* ordered NbS1.5Se0.25Te0.25 (P3m1, #156): PBE+D3(BJ) density 5.394 g/cm³, mean distance to the nearest neighbour 2.502 Å, lattice constant a 3.353 Å, lattice constant c 24.36 Å, mean distance from the Nb site to its 6 nearest neighbours 2.524 Å
* AlTlH4 (I4/mcm, #140): PBE density 5.367 g/cm³, mean distance to the nearest neighbour 1.914 Å, lattice constant a 4.897 Å, lattice constant c 12.15 Å, mean distance from the H site to its first shell of neighbours 1.753 Å
* ReSnSe4 (P2/m, #10): rev-vdW-DF2 density 7.394 g/cm³, mean distance to the nearest neighbour 2.556 Å, lattice constant a 5.574 Å, lattice constant b 3.630 Å, lattice constant c 6.898 Å, β of the conventional cell 92.86 °
* Na2Te (Fm-3m, #225): LDA density 3.197 g/cm³, mean distance to the nearest neighbour 3.082 Å, lattice constant a 7.118 Å, mean distance from the Na site to its 4 nearest neighbours 3.082 Å [measured: density 2.9 g/cm³, a = 7.294 Å (C1)]
* AlScO3 (R3c, #161): PBE density 3.963 g/cm³, mean distance to the nearest neighbour 1.928 Å, lattice constant a 5.111 Å, lattice constant c 13.32 Å, mean distance from the Al site to its 6 nearest neighbours 1.943 Å [measured: AlScO3 (perovskite, Pnma): density 4.28 g/cm³]
* NiAgW2 (Pmmm, #47): PBE density 14.73 g/cm³, mean distance to the nearest neighbour 2.603 Å, lattice constant a 2.683 Å, lattice constant b 4.139 Å, lattice constant c 5.421 Å, mean distance from the Ag site to its 12 nearest neighbours 2.806 Å
* In3PAs2 (P63mc): PBEsol density 5.335 g/cm³, mean distance to the nearest neighbour 2.590 Å, lattice constant a 4.244 Å, lattice constant c 20.96 Å, mean distance from the In site to its 4 nearest neighbours 2.606 Å
* Mn2BaP2 (P-3m1, #164): PBEsol density 5.554 g/cm³, mean distance to the nearest neighbour 2.421 Å, lattice constant a 3.765 Å, lattice constant c 7.528 Å, mean distance from the Ba site to its 6 nearest neighbours 3.171 Å
* MnCl2 (C2/m): rev-vdW-DF2 density 3.146 g/cm³, mean distance to the nearest neighbour 2.522 Å, lattice constant a 6.307 Å, lattice constant b 3.648 Å, lattice constant c 5.774 Å, β of the conventional cell 90.18 ° [measured: MnCl2 (scacchite, R-3m): density 2.977 g/cm³ (298 K, specific gravity)]
* HfSnSe4 (Cmmm): PBEsol density 6.460 g/cm³, mean distance to the nearest neighbour 2.635 Å, lattice constant a 8.876 Å, lattice constant b 9.046 Å, lattice constant c 3.926 Å, mean distance from the Se site to its 3 nearest neighbours 2.664 Å
* GaSc5N6 (Amm2): r2SCAN density 4.001 g/cm³, mean distance to the nearest neighbour 2.093 Å, lattice constant a 4.498 Å, lattice constant b 3.643 Å, lattice constant c 19.18 Å, mean distance from the Sc site to its 5 nearest neighbours 2.178 Å
* Ca2ScSbO6 (I4/m): PBEsol density 4.639 g/cm³, mean distance to the nearest neighbour 2.079 Å, lattice constant a 5.533 Å, lattice constant c 8.019 Å, mean distance from the Sb site to its 6 nearest neighbours 1.979 Å